Simulation summary

* amorphous InGaZnO4 of low density (5.24 g/cm³), O atom (bonded to 2 In and 1 Ga; 2.92 Å from the defect) at an O vacancy holding one H (charge -1; as H on metal; the missing O was bonded to 2 Ga and 2 Zn; nearest metals Ga at 1.8 Å, Zn at 2.5 Å, Ga at 2.9 Å, In at 3.3 Å and Zn at 3.5 Å): LAK on r2SCAN geometries (remark: such values missed their lab check; a learned potential made the glass; it may ionize in a larger cell; metals trap two of the electrons, and in HSE06 such forms are almost never as stable as charge +1; includes a lasting rearrangement of the glass; the sign means little, as η is near 1) quadrupole coupling C_Q of ¹⁷O -3.51 MHz